We ran HISS on C on O's site in MgO (Fm-3m) (net spin 0 μB at charge +4 and 1 μB at charge +3) (remark: it has rearranged away from the named sites; one charge is never the lowest (negative U); an unsure charge correction; such values missed their lab check) and found that its relaxation energy (charge +4, from the geometry of charge +3) is 2.43 eV, its Huang Rhys factor (charge +4, from the geometry of charge +3) is 31, its effective phonon energy (charge +4, along the +4/+3 configuration coordinate) is 78 meV, its relaxation energy (charge +3, from the geometry of charge +4) is 3.01 eV, its Huang Rhys factor (charge +3, from the geometry of charge +4) is 56 and its effective phonon energy (charge +3, along the +4/+3 configuration coordinate) is 50 meV.
We ran PBE0-D3(BJ)/SMD//B3LYP-D4 on hydrolysis of Ti(OH)3–OTi(OH)3 (a cluster mimicking TiO2) at the Ti–O bond promoted by NH3(aq) (3 additional explicit water molecules, 1 M etchant, hydrolysis) (remark: this method missed its lab check; includes the metal's uptake of water; the metal may hold too few waters; forms with a further bridge, which can be much lower, were left out) and found that its Gibbs energy of the transition state relative to the separated reactants (Ti-O breaks, 25 °C) is 33.5 kJ/mol.
When an O atom (bonded to 4 Zn; 3.29 Å from the defect) at an O vacancy (charge +2; the missing O was bonded to 1 In and 2 Zn; nearest metals In at 2.1 Å, Zn at 2.3 Å, Zn at 2.4 Å, Zn at 3.1 Å and Zn at 3.1 Å) in amorphous InZnO_x (In/Zn = 1/5) is calculated with r2SCAN (remark: not checked against measurements; a learned potential made the glass; without the cell's charged background, about 0.2 eV higher per unit of positive charge; with the core hole its sign may differ), the initial-state O 1s binding-energy shift (relative to its element's mean in the defect-free film) is 0.56 eV and the initial-state O 1s binding-energy shift (relative to the same atom without the defect) is 0.14 eV.
When Si2H6 adsorbed on Si-terminated C54-TiSi2(111) precovered with 3.9 (Cp) per nm² (1.82 nm² cell) is calculated with optB88-vdW//rev-vdW-DF2 (remark: the same calculation in rev-vdW-DF2 missed its lab check on clean surfaces; the layer has a lower arrangement that the search missed), the adsorption energy (negative if bound) is -0.47 eV.
When Al on Ga's site next to a vacancy of Ga in wurtzite GaN (P63mc) (charge -3, C1 symmetry, local vibrational mode: the 4th highest of 5 found about its light atoms, in a phonon gap) is calculated with r2SCAN (remark: its lab check passed, but had no case like this), the harmonic wavenumber is 393 cm-1.
We ran r2SCAN on monoclinic HfO2 (P21/c) alloyed with Mg and W at 6.25% and 6.25% of the metal sites, respectively (σ = 0, single SQS configuration, Hf28Mg2W2O64) and found that its mean static permittivity (at fixed strain) is 18.8, its lowest principal static permittivity (at fixed strain) is 15.3, its middle principal static permittivity (at fixed strain) is 19.8 and its highest principal static permittivity (at fixed strain) is 21.4.
We ran HSE06 on the silicon–lanthanum complex (Si_Al–La_Al) in α-alumina (R-3c) (charge 0, spin 1/2, about C1 symmetry, nucleus: La with 9 O at 2.09 to 2.97 Å, part of the defect, 2.94 Å from the atom with the most spin) (remark: this charge is never the stable one; the isotropic part lacks core polarization) and found that its isotropic ¹³⁹La hyperfine coupling a is 41.3 MHz and its axial ¹³⁹La hyperfine coupling b (A∥ = a + 2b) is 4.17 MHz.
We ran r2SCAN on Cl diffusion along the coincidence interface of Mo(001) with TiN(001) (matched at 8:9 surface cells, rotated by 45°, TiN strained by -0.7% and -0.7%) (remark: this method missed its lab check; an idealized interface) and found that its activation energy including any defect formation (along [010]) is 2.58 eV, its activation energy including any defect formation (along [-100]) is 2.58 eV, its activation energy in the easiest direction minus the bulk's is -0.49 eV and its activation energy in the easiest direction minus the bulk's, plus the segregation energy is -3.83 eV.
We ran ωB97X-D3(BJ) on the encounter complex in the gas-phase protolytic reaction of Ta(NH2)2Cl3 with NH3 yielding Ta(NH2)3Cl2 and HCl (spin multiplicity 1) and found that its entropy at 298 K and 1 bar relative to the separated reactants is -145.3 J/(mol K) and its total Hirshfeld charge on the first reactant's atoms is -0.25 e.
When the silicon–bismuth complex (Si_i–Bi_Si) in diamond cubic silicon (charge 0, spin 1/2, about Cs symmetry, nucleus: Si with 4 Si at 2.33 to 2.41 Å, 3.22 Å from the atom with the most spin, mean of 2 alike) is calculated with PBEsol on HSE06 geometries, the net spin on the atom (in its Voronoi cell) is 0.019 electrons.
When an interstitial H atom near the interface of In0.5Ga0.5P strained in-plane to GaAs(001) (4.2 Å into the GaAs from interface 1, bonded to 1 As + 1 Ga at charge +1, bonded to 1 Ga at charge -1, Fermi level at the VBM of GaAs, against H2 molecules) is calculated with r2SCAN (remark: one site in one model; not checked against measurements), the formation energy (charge +1) is 0.98 eV, the formation energy (charge 0) is 1.91 eV and the formation energy (charge -1) is 2.18 eV.
We ran PBEsol on HSE06 geometries on Mo on Ti's site in rutile TiO2 (P42/mnm) (charge 0, spin 1, about C2h symmetry, nucleus: O with 2 Ti at 1.96 to 1.97 Å and 1 Mo at 1.99 Å, 1.99 Å from the atom with the most spin, mean of 2 alike) and found that its isotropic ¹⁷O hyperfine coupling a is 2.68 MHz, its axial ¹⁷O hyperfine coupling b (A∥ = a + 2b) is -1.46 MHz, its quadrupole coupling eQVzz/h of ¹⁷O is 1.18 MHz and its net spin on the atom (in its Voronoi cell) is 0.027 electrons.